Computed values

MoSeTe (P3̄m1, trigonal), +1% biaxial strain in the (0001) plane by PBE+D3(BJ) => lowest optical-branch frequency at the BZ center (negative for an imaginary mode) 30.39 cm-1
ordered W₀.₅Mo₀.₅SSe, 2D slab, +1.5% biaxial strain in its plane by revTPSS => E_vac − E_CBM 4.24 eV